First-principles data

HISS predicts that the (010) surface of GeSi5 (P2/c) (10.9 Å film, hydrogen-capped) (remark: doubtful: the cell's symmetry or starting geometry may have kept it from a lower structure) has an ionization energy of 5.6 eV. HSE06 predicts that the (10-10) hexagonal Cu<sub>2</sub>AuY<sub>3</sub>Mg<sub>3</sub> surface (P-62m, hexagonal) (19.2 Å thick) has a theoretical band-gap energy of 0.0 eV. AK13 predicts that monoclinic Ga<sub>2</sub>Zn<sub>2</sub>N<sub>2</sub>SO (Pm, monoclinic) has a directionally averaged hole effective mass (harmonic mean) of 0.610 m_0. r2SCAN+rVV10 gives monoclinic GaRbP (C2/m, monoclinic) a theoretical largest energy gap near the Fermi level of 0.729 eV and a theoretical E<sub>LUMO</sub> − E<sub>HOMO</sub> of 0.729 eV. r2SCAN+rVV10 predicts that the (10-11) trigonal Co<sub>2</sub>CdF<sub>6</sub> surface (P-31m, trigonal) (13.2 Å thick) has a magnetization M of 0.7 μ_B/atom. HSE06 gives a neutral V<sub>O</sub> center (next to 2 Al) in tetragonal NbAlBa<sub>2</sub>O<sub>6</sub> (P4/mmm, tetragonal) (calculated in a cell of 40 atoms) (remark: doubtful: the moment doesn't fit the electron count, so bands are partly filled on this k-mesh) a theoretical largest energy gap near the Fermi level of 1.819 eV, a theoretical E<sub>LUMO</sub> − E<sub>HOMO</sub> of 0.000 eV, a net spin magnetic moment per cell of 1.5 μ_B and a largest local magnetic moment (spin contribution) of 0.213 μ_B. vdW-DF-cx predicts that the (100) surface of ZrCoSi (Pnma) (6.4 Å film) has a mean density of states in a window of roughly ±0.2 eV centred on E<sub>F</sub> of 0.808 states/eV per atom. r2SCAN gives rhombohedral Al<sub>4</sub>NiPtRu<sub>2</sub> (R-3m, rhombohedral) a volume per atom of 13 Å^3/atom.